First-principles data

Q: What does rVV10 give for a neutral S-on-Pt antisite in VPtS4 [C2/m] (36-atom cell, from the pure elements)?
A: The formation energy is 1.78 eV.

Q: What does PET-OMat-S (machine-learned potential) give for Sc3ZrPd2 [P4/mmm] (remark: without LO-TO splitting)?
A: The highest zone-center phonon frequency is 237 cm⁻¹.